Computed values

1. SSe$_{3}$SnTa [P3m1], I replacing S, 1 out of 4: r²SCAN+D3(BJ) lattice constant a 3.690 Å, lattice constant c 12.49 Å, mean distance from the doped site to its 3 nearest neighbours 2.984 Å, change in volume per atom 4.836 %
2. (1 0 1)-oriented In$_{2}$Pd$_{3}$Zn surface [P4/mmm], 9.0 Å slab: HSE06 hybrid DFT computed band gap 0.00 eV
3. Au6GeBi2 [P-3m1]: PET-OMat-S (machine-learned potential) (remark: doubtful: it relaxed to a cell whose proportions differ from the given one's by over 8%) shear modulus (Hill average) 7.76 GPa, Young's modulus (Hill average) 22.69 GPa, elastic constant C11 124.7 GPa, elastic constant C12 93.58 GPa, elastic constant C13 86.07 GPa, elastic constant C33 103.4 GPa
4. (1 0 1)-oriented RhW surface [P4/mmm], 8.9 Å slab: DFT (PBEsol) work function 5.18 eV
5. Y3IrPd2Al3 [P31m]: optB88-vdW density of states within about 0.4 eV of the Fermi level 0.698 states/eV per atom
6. (0 1 0)-oriented As$_{2}$In$_{5}$NP$_{2}$ surface [Cm], 8.2 Å slab: r2SCAN meta-GGA surface energy 0.61 J/m²
7. (1 0 0)-oriented AlCoNb surface [Pnma], 12.1 Å slab: r2SCAN meta-GGA (remark: doubtful: the cell's symmetry or starting geometry may have kept it from a lower structure) surface energy 2.54 J/m²
8. AuBa$_{2}$P [R3m], S replacing P, 1 out of 7: r2SCAN meta-GGA (remark: doubtful) net spin moment of the cell 0.241 μB, largest spin moment on one atom 0.010 μB
9. anticotunnite Li$_{2}$S: HSE06 hybrid DFT computed widest gap near the Fermi level 4.961 eV, computed gap between filled and empty levels 4.961 eV
10. (1 0 0)-oriented CeNi$_{2}$Si$_{2}$ surface [I4/mmm], 4.0 Å slab: HSE06 hybrid DFT work function 3.96 eV
11. Al$_{5}$Ir$_{4}$Nb [P4/mmm], Sn replacing Al (site 3 of 3), 1 out of 20: DFT-LDA (remark: doubtful: it includes the strain energy of another functional's geometry) substitution energy 2.88 eV
12. Fe$_{8}$GaNbTa$_{2}$ [P3m1], neutral Ta vacancy (next to 12 Fe, 3 Ga and 1 Nb), calculated in a cell of 36 atoms: r2SCAN meta-GGA (remark: doubtful) density of states within about 0.4 eV of the Fermi level 0.890 states/eV per atom, spin polarisation near the Fermi level -4.91 %, largest spin moment on one atom 2.356 μB
13. Mo$_{3}$Se$_{10}$W$_{2}$ [Cm]: rVV10 formation energy -0.54 eV per atom
14. (0 1 0)-oriented CoFe$_{2}$Ni$_{3}$ surface [Cmmm], 10.4 Å slab: r2SCAN meta-GGA density of states within about 0.2 eV of the Fermi level 0.747 states/eV per atom, largest spin moment on one atom 3.215 μB
15. FeO$_{4}$V [Pnc2], Ti replacing Fe, 1 out of 4: HISS (remark: not the ground state) computed widest gap near the Fermi level 1.309 eV, computed gap between filled and empty levels 0.795 eV, net spin moment of the cell 14 μB, largest spin moment on one atom 4.210 μB [measured: undoped FeO4V (P-1): optical gap = 2.1 eV]
16. Ge [P43212], Ta substituting for Ge (site 2 of 2), 8.33% Ta: r2SCAN meta-GGA mean distance from the doped site to its 4 nearest neighbours 2.680 Å, change in volume per atom -7.495 %